Calculated properties

formula, space group, theory, remark, formation energy [eV/atom]
BGa3In2Sb6, "Pmm2, no. 25", PET-OMat-S (machine-learned potential), -, 0.1
ordered Sn0.5Si0.5O2, "I-4, no. 82", DFT-PBEsol, -, -2.1
BaSr5Se3Te3, Cm, r2SCAN+rVV10, -, -2.2
VMoO5 (vanadyl molybdate), "P4/n, no. 85", r2SCAN+D3(BJ)-ATM, -, -2.3
NiRuW2, "Pmm2, no. 25", DFT-PBEsol, -, 0.0
Cd2InLa3Mg3Sc3, "Imm2, no. 44", DFT (r2SCAN), -, -0.2
NiP4Ru4Zn3, "P-43m, no. 215", DFT (LDA), doubtful: it includes the strain energy of another functional's geometry, -0.2
GaLaNi2, "R-3m, no. 166", TPSS, doubtful: it includes the strain energy of another functional's geometry, -0.5
CuHf, "Pmma, no. 51", r2SCAN+SOC, doubtful: it includes the strain energy of another functional's geometry, -0.1
AsLa6P2Sb3, "C2/m, no. 12", DFT (r2SCAN), -, -1.7
AsI2Mg4P, "P2/m, no. 10", DFT (r2SCAN), -, -0.9
GeSi3Ti2W2, "Pm, no. 6", WC, doubtful: it includes the strain energy of another functional's geometry, -0.3
ordered TaAs0.5P0.5, "Pmc2_1, no. 26", PET-OMAD-S (machine-learned potential), -, -0.7
Fr4AuBr3, Cmmm, MS0, -, -1.5
Hf2Sb, "I4/mmm, no. 139", rMS-RPBEl, -, -0.4
CaMg2Zn3, "P4/mmm, no. 123", DFT (r2SCAN), -, -0.1